Simulation summary

* theta-Al2O3, Be diffusing interstitially, path: the lowest for long-range travel along one line, charge +2: r2SCAN meta-GGA (remark: a rival form or path lies close; not checked against measurements) ΔV_m (> 0 if the migration barrier rises under compression) -0.7 Å³, strain derivative of the migration barrier for biaxial strain in the (001) plane (tensile positive) 126 meV/%, strain sensitivity of the diffusion (migration) barrier, ∂E_m/∂ε, uniaxial stress along [100], tension positive 110 meV/%
* hexagonal GeO2, B diffusing interstitially, path: the lowest for long-range travel along one line, charge +3: DFT (PBEsol) (remark: depends on the cell's size; a rival form or path lies close; not checked against measurements) ΔV_m (> 0 if the migration barrier rises under compression) -5.4 Å³, strain derivative of the migration barrier for biaxial strain in the (001) plane (tensile positive) 56 meV/%, lowest (signed) strain coefficient of the migration energy among orientations, under uniaxial tension along [100] 0 meV/%, (∂E_m/∂ε)_max over orientations, uniaxial stress along [100], tension positive 46 meV/%
* bromellite (BeO), migration of the Zn_Be–V_Be pair, path: the lowest for long-range travel within one plane, charge -2: r2SCAN meta-GGA (remark: a rival form or path lies close; not checked against measurements) ΔV_m (> 0 if the migration barrier rises under compression) -0.1 Å³, strain derivative of the migration barrier for biaxial strain in the (001) plane (tensile positive) -9 meV/%, lowest (signed) strain coefficient of the migration energy among orientations, under uniaxial tension along [100] -46 meV/%, (∂E_m/∂ε)_max over orientations, uniaxial stress along [100], tension positive 64 meV/%
* zinc-blende GaAs, Ag diffusing interstitially, path: the lowest for long-range travel, charge +1: r2SCAN meta-GGA (remark: a rival form or path lies close; this method missed its lab check) ΔV_m (> 0 if the migration barrier rises under compression) 3.8 Å³, strain derivative of the migration barrier for biaxial strain in the (001) plane (tensile positive) -20 meV/%, lowest (signed) strain coefficient of the migration energy among orientations, under uniaxial tension along [110] -24 meV/%, (∂E_m/∂ε)_max over orientations, uniaxial stress along [110], tension positive 4 meV/%
* zircon (ZrSiO4), In diffusing interstitially, path: the lowest for long-range travel along one line, charge +3: r2SCAN meta-GGA (remark: a rival form or path lies close; not checked against measurements) ΔV_m (> 0 if the migration barrier rises under compression) 0.0 Å³, strain derivative of the migration barrier for biaxial strain in the (001) plane (tensile positive) -238 meV/%, strain sensitivity of the diffusion (migration) barrier, ∂E_m/∂ε, uniaxial stress along [100], tension positive -114 meV/%
* fcc Ni, vacancy-mediated vanadium diffusion on the Ni sublattice, path: the lowest for long-range travel: RPBE (remark: this method missed its lab check) ΔV_m (> 0 if the migration barrier rises under compression) 2.0 Å³, rate of change of the diffusion barrier with equibiaxial tensile strain in the (111) plane, lowest value over orientations -35 meV/%, highest slope of migration energy vs. tensile biaxial strain in the (111) plane among hop orientations -27 meV/%, lowest (signed) strain coefficient of the migration energy among orientations, under uniaxial tension along [100] -78 meV/%, (∂E_m/∂ε)_max over orientations, uniaxial stress along [100], tension positive 36 meV/%
* α-CaF2, Hf diffusing interstitially, path: the lowest for long-range travel, charge +2: r2SCAN meta-GGA (remark: a rival form or path lies close; not checked against measurements) ΔV_m (> 0 if the migration barrier rises under compression) 11.2 Å³
* cubic TaC, migration of the N_C–V_C pair, path: the lowest for long-range travel: r2SCAN meta-GGA (remark: a rival form or path lies close; not checked against measurements) ΔV_m (> 0 if the migration barrier rises under compression) 6.2 Å³, rate of change of the diffusion barrier with equibiaxial tensile strain in the (001) plane, lowest value over orientations -294 meV/%, highest slope of migration energy vs. tensile biaxial strain in the (001) plane among hop orientations -152 meV/%, lowest (signed) strain coefficient of the migration energy among orientations, under uniaxial tension along [100] -143 meV/%, (∂E_m/∂ε)_max over orientations, uniaxial stress along [100], tension positive -23 meV/%